DFT results

* tetragonal Cs2Cd2AsI3 in P-4m2: r²SCAN+rVV10 rigidity modulus 10 GPa, Young modulus 27 GPa
* Fe2NiGa in F-43m: DFT (r2SCAN) rigidity modulus 84 GPa, Young modulus 217 GPa
* trigonal TiNbTc in P3m1: DFT (r2SCAN) rigidity modulus 75 GPa, Young modulus 200 GPa
* monoclinic K2InCr2VS8 in C2/m: DFT (r2SCAN) rigidity modulus 18 GPa, Young modulus 48 GPa
* cubic TiAl3: DFT (r2SCAN) rigidity modulus 79 GPa, Young modulus 193 GPa [measured: TiAl3 (tI8, I4/mmm): shear modulus 93 GPa (polycrystal, average of single-crystal constants); TiAl3 (I4/mmm): Young's modulus 215 GPa]
* tetragonal BaGa2Te4 in I422: r²SCAN+rVV10 rigidity modulus 17 GPa, Young modulus 41 GPa
* rhombohedral Ba4CoNb3O12 in R-3m: DFT (r2SCAN) rigidity modulus 74 GPa, Young modulus 190 GPa
* hexagonal NaY2Al7C7 in P63/mmc: DFT (r2SCAN) rigidity modulus 107 GPa, Young modulus 252 GPa
* tetragonal CoGe2 in I4/mcm: DFT (r2SCAN) rigidity modulus 80 GPa, Young modulus 203 GPa
* rhombohedral NaHf4N5 in R-3m: r²SCAN+rVV10 rigidity modulus 117 GPa, Young modulus 289 GPa
* orthorhombic In2AlN3 in Cmc21: r²SCAN+rVV10 rigidity modulus 77 GPa, Young modulus 199 GPa
* CaMg3Pt2Ga2 in P3m1: DFT (r2SCAN) rigidity modulus 38.9 GPa, Young modulus 97.7 GPa